Simulation summary

When CaLa3Pt2 in Pmc21, No. 26 is calculated with DFT (r2SCAN), the exothermicity of the N2 uptake reaction is 5.88 eV per molecule and the gravimetric N2 uptake in the first step is 0.7 %.
When Mn5Co2 in R-3m, No. 166 is calculated with DFT (r2SCAN), the exothermicity of the N2 uptake reaction is 3.02 eV per molecule and the gravimetric N2 uptake in the first step is 1.2 %.
We ran DFT (r2SCAN) on CaIr3B2 in P6/mmm, No. 191 and found that its exothermicity of the N2 uptake reaction is 3.18 eV per molecule and its gravimetric N2 uptake in the first step is 4.4 %.
We ran DFT (r2SCAN) on Mn7Co in Im-3m, No. 229 and found that its exothermicity of the N2 uptake reaction is 3.10 eV per molecule and its gravimetric N2 uptake in the first step is 3.9 %.